DFT results

Task: estimate the DFT (r2SCAN) result for the (110) face of zircon-type HfSiO$_4$ (9.4 Å thick film) (remark: doubtful: it includes the strain energy of another functional's geometry).
Answer: surface energy per unit area 1.54 J/m^2

Task: estimate the DFT (r2SCAN) result for the (11$\bar{2}$0) face of rhombohedral GaAlPSb (R3m, #160) (8.3 Å thick film) (remark: doubtful: it includes the strain energy of another functional's geometry).
Answer: surface energy per unit area 0.64 J/m^2

Task: estimate the r2SCAN+rVV10 result for the (001) face of tetragonal HfNi$_4$As$_2$ (P4$_2$/mnm, #136) (3.8 Å thick film) (remark: doubtful: it includes the strain energy of another functional's geometry).
Answer: surface energy per unit area 1.78 J/m^2

Task: estimate the DFT (PBE) result for the (11$\bar{2}$0) face of rhombohedral ZnS (R3m, #160) (3.8 Å thick film).
Answer: surface energy per unit area 0.30 J/m^2

Q: What does DFT (PBE) give for the (100) surface of α-RbAlF4 (P4/mbm) (7.8 Å film)?
A: The surface energy per unit area is 0.36 J/m^2.

Task: estimate the SevenNet-0 (machine-learned potential) result for the (110) face of B1 TaC (6.3 Å thick film).
Answer: surface energy per unit area 2.79 J/m^2
In experiments on TaC (phase not stated), the mean surface energy is 1.29 J/m² (1373 K).

Q: What does DFT (r2SCAN) give for the (110) face of cubic TiNbRu$_2$ (Fm$\bar{3}$m, #225) (6.6 Å thick film)?
A: The surface energy per unit area is 2.33 J/m^2.

Task: estimate the MACE-MPA-0+D3(BJ) (machine-learned potential) result for the (110) surface of chalcopyrite CuInS2 (I-42d) (5.8 Å film).
Answer: surface energy per unit area 0.68 J/m^2

Task: estimate the SevenNet-l3i5 (machine-learned potential) result for the (110) surface of FeAl (Pm-3m) (8.1 Å film).
Answer: surface energy per unit area 1.60 J/m^2

Q: What does DFT (LDA) give for the (010) face of FeB-type TiSi (Pnma, #62) (5.4 Å thick film) (remark: doubtful: it includes the strain energy of another functional's geometry)?
A: The surface energy per unit area is 2.37 J/m^2.

Task: estimate the DFT (LDA) result for the (001) face of rock-salt ZnO (8.5 Å thick film) (remark: doubtful: it includes the strain energy of another functional's geometry).
Answer: surface energy per unit area 0.99 J/m^2

Q: What does PET-OMat-S (machine-learned potential) give for the (111) surface of HfRh3 (Pm-3m) (6.7 Å film)?
A: The surface energy per unit area is 1.99 J/m^2.

Q: What does DFT (PBE) give for the (111) face of face-centered cubic Co (14.2 Å thick film)?
A: The surface energy per unit area is 2.13 J/m^2.
When Co (Fm-3m) is measured, the mean surface energy is 2.282 J/m² (high temperature, near melting point).

Task: estimate the DFT (PBEsol) result for the (0001) face of hcp Cu (4.1 Å thick film).
Answer: surface energy per unit area 1.57 J/m^2
Experiment gives Cu (fcc, Fm-3m) a mean surface energy of 1.7 J/m².

Task: estimate the DFT (PBEsol) result for the (110) face of fluorite-type LuH$_2$ (7.0 Å thick film).
Answer: surface energy per unit area 1.41 J/m^2

Task: estimate the r2SCAN+SOC result for the (11$\bar{2}$0) face of trigonal InGa$_2$ScN$_4$ (P3m1, #156) (5.0 Å thick film) (remark: doubtful: it includes the strain energy of another functional's geometry).
Answer: surface energy per unit area 1.60 J/m^2

Q: What does DFT (r2SCAN) give for the (100) face of orthorhombic Ag$_2$GeO$_3$ (Pmmn, #59) (6.1 Å thick film)?
A: The surface energy per unit area is 0.67 J/m^2.

Task: estimate the PET-MAD-S 1.6 (machine-learned potential) result for the (11-20) surface of PdPtF6 (R-3) (7.9 Å film).
Answer: surface energy per unit area 0.71 J/m^2

Q: What does DFT (PBEsol) give for the (0001) surface of ilmenite CdSnO3 (R-3) (15.0 Å film)?
A: The surface energy per unit area is 0.58 J/m^2.

Task: estimate the MACE-MPA-0 (machine-learned potential) result for the (111) surface of Cs2TeI6 (Fm-3m) (20.1 Å film).
Answer: surface energy per unit area 0.04 J/m^2

Q: What does SevenNet-0+D3(BJ) (machine-learned potential) give for the (010) face of orthorhombic HfSnO$_4$ (Cmmm, #65) (3.4 Å thick film)?
A: The surface energy per unit area is 1.98 J/m^2.

Task: estimate the PET-MAD-S 1.6 (machine-learned potential) result for the (11$\bar{2}$0) face of rhombohedral Hg$_2$AsI (R3m, #160) (4.5 Å thick film).
Answer: surface energy per unit area 0.08 J/m^2

Task: estimate the DFT (r2SCAN) result for the (10$\bar{1}$0) face of trigonal Sc$_2$InN$_3$ (P$\bar{3}$m1, #164) (5.6 Å thick film) (remark: doubtful: it includes the strain energy of another functional's geometry).
Answer: surface energy per unit area 2.99 J/m^2

Q: What does SevenNet-0 (machine-learned potential) give for the (10$\bar{1}$0) face of trigonal W$_2$Mo (P$\bar{3}$m1, #164) (3.9 Å thick film)?
A: The surface energy per unit area is 4.64 J/m^2.

Task: estimate the PW91 result for the (100) face of orthorhombic Ti$_2$NiSn (Ama2, #40) (6.8 Å thick film) (remark: doubtful: it includes the strain energy of another functional's geometry).
Answer: surface energy per unit area 1.38 J/m^2

Task: estimate the PET-OMat-S (machine-learned potential) result for the (001) surface of CoWP (Pnma) (13.4 Å film).
Answer: surface energy per unit area 2.31 J/m^2

Q: What does DFT (PBE) give for the (010) surface of Ru2PAs (Pmc21) (19.4 Å film)?
A: The surface energy per unit area is 1.87 J/m^2.

Q: What does PET-OMat-S (machine-learned potential) give for the (100) face of TiAl3-type Pd$_3$In (8.2 Å thick film)?
A: The surface energy per unit area is 1.27 J/m^2.

Task: estimate the PET-OMAD-S (machine-learned potential) result for the (11-20) surface of CdHgZn3S5 (R3m) (3.9 Å film).
Answer: surface energy per unit area 0.30 J/m^2

Q: What does DFT (PBE) give for the (11$\bar{2}$0) face of trigonal NiCuAl (P3m1, #156) (4.0 Å thick film)?
A: The surface energy per unit area is 1.56 J/m^2.

Task: estimate the r2SCAN+rVV10 result for the (11$\bar{2}$0) face of AlB2-type YB$_2$ (11.5 Å thick film) (remark: doubtful: it includes the strain energy of another functional's geometry).
Answer: surface energy per unit area 2.31 J/m^2

Task: estimate the BLYP+D3 result for the (010) face of monoclinic BaGa$_2$As$_2$ (P2$_1$/c, #14) (19.7 Å thick film) (remark: doubtful: it includes the strain energy of another functional's geometry).
Answer: surface energy per unit area 1.02 J/m^2